Within DFT (r2SCAN), rhombohedral zinc scandium nitride (ZnSc9N10) [R3m] is found to have a mass density of 4.42 g/cc, a ΔE vs. competing phases of 77 meV/atom, a cohesive energy (E_coh) of 6.17 eV per atom and a DOS at EF of 0.21 per eV per atom.

orthorhombic yttrium indium nitride (YIn11N12) [Pmc2_1] was studied in hybrid DFT (HSE06), where its electron complexity factor (HSE06) equals 0.9, its HSE06 electron effective mass along the lightest direction equals 0.11 m₀, its effective mass m* of electrons along the axis of largest mass from the HSE06 hybrid functional equals 0.15 m₀, its smallest HSE06 direct gap between the first and second conduction bands near the band edge equals 0.91 eV, its assured Fermi surface complexity factor for electrons from HSE06 equals 0.9 and its assured electron density-of-states effective mass (HSE06) equals 0.12 m₀.